DFT results

* Au2In2Mo9Se11 [C2/c, no. 15], temperature: 300: r²SCAN share of the heat-carrying phonons' scattering that is by four-phonon collisions at 300 K by the Boltzmann equation in r2SCAN 23.8 %, free path beyond which half of the heat is carried at 300 K by the Boltzmann equation in r2SCAN 1.1 nm
* Ru2TaIn [Fm-3m, no. 225], temperature: 300: r²SCAN+rVV10 share of the heat-carrying phonons' scattering that is by four-phonon collisions at 300 K by the Boltzmann equation in r2SCAN 5.5 %, free path beyond which half of the heat is carried at 300 K by the Boltzmann equation in r2SCAN 47.0 nm, rise in the lattice thermal conductivity in r2SCAN with dispersion forces at 300 K with one isotope of each element 8.0 %
* Cu2Be13Te14 [Pm], temperature: 300: r²SCAN+rVV10 share of the heat-carrying phonons' scattering that is by four-phonon collisions at 300 K by the Boltzmann equation in r2SCAN 15.0 %, free path beyond which half of the heat is carried at 300 K by the Boltzmann equation in r2SCAN 44.1 nm
* La4Bi2Mn2O4Te [I4/mmm, no. 139], temperature: 300: r²SCAN share of the heat-carrying phonons' scattering that is by four-phonon collisions at 300 K by the Boltzmann equation in r2SCAN 9.0 %, free path beyond which half of the heat is carried at 300 K by the Boltzmann equation in r2SCAN 15.6 nm
* InC3Te [P-6m2, no. 187], temperature: 300: r²SCAN+rVV10 share of the heat-carrying phonons' scattering that is by four-phonon collisions at 300 K by the Boltzmann equation in r2SCAN 5.0 %, free path beyond which half of the heat is carried at 300 K by the Boltzmann equation in r2SCAN 158.3 nm
* K5InS4 [Pbca, no. 61], temperature: 300: r²SCAN+rVV10 share of the heat-carrying phonons' scattering that is by four-phonon collisions at 300 K by the Boltzmann equation in r2SCAN 10.3 %, free path beyond which half of the heat is carried at 300 K by the Boltzmann equation in r2SCAN 9.6 nm
* K5InSe4 [Pbca, no. 61], temperature: 300: r²SCAN+rVV10 share of the heat-carrying phonons' scattering that is by four-phonon collisions at 300 K by the Boltzmann equation in r2SCAN 13.0 %, free path beyond which half of the heat is carried at 300 K by the Boltzmann equation in r2SCAN 4.1 nm
* Mn6TeO12 [R-3], temperature: 300: r²SCAN share of the heat-carrying phonons' scattering that is by four-phonon collisions at 300 K by the Boltzmann equation in r2SCAN 13.8 %, free path beyond which half of the heat is carried at 300 K by the Boltzmann equation in r2SCAN 57.7 nm